Computed values

Q: What does DFT-HSE06 give for W on In's site near the interface of amorphous HfO2 on amorphous In3GaZn2O8 (0.7 Å into the amorphous In3GaZn2O8 from interface 2, at a site bonded to 6 O) (remark: one site in one model; one charge is only metastable; includes a wider rearrangement of the stack; not converged with the cell's size; includes rebonding)?
A: The vertical trap level E_T − E_V(a-In₃GaZn₂O₈) for charge +2 → +3 is 1.09 eV, the energy gained by relaxing the defect in charge state +3 from the geometry of charge state +2 is 2.64 eV and the mass-weighted displacement ΔQ between charge states +3 and +2 is 25.6 amu^½ Å.